Calculations on an O atom (bonded to 1 Ga and 1 Zn; to 1 In, 1 Ga and 1 Zn without the defect; 2.34 Å from the defect) at interstitial H (charge -1; as a hydroxyl; nearest metals Ga at 2.5 Å, In at 2.8 Å, Zn at 3.1 Å, Ga at 3.2 Å and Zn at 5.4 Å) in a-InGaZnO₄ at a low density of 5.24 g/cm³ with r²SCAN (remark: such values missed their lab check; a learned potential made the glass; it may ionize in a larger cell; metals trap two of the electrons, and in HSE06 such forms are almost never as stable as charge +1; includes a lasting rearrangement of the glass) yield a ¹⁷O NMR quadrupolar coupling parameter C_Q of 4.93 MHz and a η (EFG) of 0.67.